Computed values

## the second transition state in the aqueous cleavage of the Ti-N bond of TiF3-NHTi(OH)3 (a cluster model of the oxidised surface of a nitride of Ti) by HF, 3 further explicit waters, etchant at 1 mol/L, a path on which the metal first binds the new group; at this point: Ti-N breaks
ωB97M-V/SMD//B3LYP-D4 results
Wiberg bond order between the central Ti and the leaving N: 0.06
charge of the central Ti in Knizia's intrinsic atomic orbital scheme: 1.66 e
IAO charge on the leaving N: -0.86 e